DFT results

| Crystal | Space group | Case | Functional | Energy relative to the unstrained cell [meV/atom] | Uniaxial stress, positive in tension [GPa] |
|---|---|---|---|---|---|
| beta-V2O5 | P21/m | +3% uniaxial strain along [010], other dimensions held | MACE-MPA-0+D3(BJ) (machine-learned potential) | 6.696 | 5.951 |